## monoclinic Al2 As12 Ga1 In9 (Cm)
PBE results
mixing energy relative to In₃AlAs₄ and In₃GaAs₄ in the R3m structure: 0.567 meV atom⁻¹

## cubic Al1 As4 B3 (P-43m)
PET-OMat-S (machine-learned potential) results
V/N: 16.4 Å³/atom

## trigonal Al2 B1 In3 P3 Sb3 (P31m)
PBEsol results
electron effective mass: 0.10 m_e

## B20 NiSi (P213), Ir substituting for Ni, 1 in 16
optB86b-vdW results
remark: doubtful: it includes the strain energy of another functional's geometry
substitution energy E_sub: -0.32 eV